DFT results

The reaction AsH2C(CH3)3(g) → AsHC(CH3)3* + H* (dissociative adsorption) at two neighbouring rebonded atoms at a step's foot (bare Si and bare Si) on rebonded SB steps on clean Si(001)-(2×1) (4.73 nm² surface cell) was studied in rev-vdW-DF2//r2SCAN+rVV10 (remark: r2SCAN+rVV10 missed its lab check on barriers; a structure isn't fully relaxed; its electronic state is in doubt; the steps were kept buckled, though a level form with spins is lower in some methods), where its activation energy for the back reaction equals 1.27 eV.